DFT-PBEsol run on Cu₄HfS₄ (space group P4̄3m) finished: average linear CTE at 300 K from full quasi-harmonic PBEsol calculations = 14.8 ×10⁻⁶ K⁻¹, proportion of the expansion from γ > 0 modes offset by γ < 0 modes at 300 K in PBEsol = 4 %
DFT-PBEsol run on Lu₅Re₂C₇ (space group Cmmm) finished: average linear CTE at 300 K from full quasi-harmonic PBEsol calculations = 6.3 ×10⁻⁶ K⁻¹, proportion of the expansion from γ > 0 modes offset by γ < 0 modes at 300 K in PBEsol = 0.0 %
DFT-PBEsol run on PaPtIn (space group F-43m) finished: average linear CTE at 300 K from full quasi-harmonic PBEsol calculations = 8.7 ×10⁻⁶ K⁻¹, proportion of the expansion from γ > 0 modes offset by γ < 0 modes at 300 K in PBEsol = 0.0 %
DFT-PBEsol run on CuSi₂P₃ (space group Imm2) finished: average linear CTE at 300 K from full quasi-harmonic PBEsol calculations = 4.4 ×10⁻⁶ K⁻¹, proportion of the expansion from γ > 0 modes offset by γ < 0 modes at 300 K in PBEsol = 20 %
DFT-PBEsol run on BaB2C5 (space group C2) finished: average linear CTE at 300 K from full quasi-harmonic PBEsol calculations = 1.8 ×10⁻⁶ K⁻¹, proportion of the expansion from γ > 0 modes offset by γ < 0 modes at 300 K in PBEsol = 43 %, PBEsol thermal pressure slope ΔP_th/ΔT in the range 300–1000 K = 0.97 MPa/K
DFT-PBEsol run on trinickel boride (space group Pnma) finished: average linear CTE at 300 K from full quasi-harmonic PBEsol calculations = 10.0 ×10⁻⁶ K⁻¹, proportion of the positive thermal expansion contribution cancelled by negative-Grüneisen phonons at 300 K in PBEsol = 0.0 %
DFT-PBEsol run on Zr₅CuSb₃ (space group P6₃/mcm) finished: average linear CTE at 300 K from full quasi-harmonic PBEsol calculations = 9.6 ×10⁻⁶ K⁻¹, proportion of the expansion from γ > 0 modes offset by γ < 0 modes at 300 K in PBEsol = 0.0 %
PBEsol, fully quasi-harmonic run on half-Heusler ZrIrAs finished: average linear CTE at 300 K from full quasi-harmonic PBEsol calculations = 7.1 ×10⁻⁶ K⁻¹